First-principles data

## V₂SnC MAX phase in P6₃/mmc, #194, compare: mixture
PBEsol against the same mixture relaxed again results
formation energy with respect to competing phases (PBEsol): -14 meV atom⁻¹

## SrCu₉Zn₄ in I4/mcm, #140, compare: mixture
PBEsol against the same mixture relaxed again results
formation energy with respect to competing phases (PBEsol): -2 meV atom⁻¹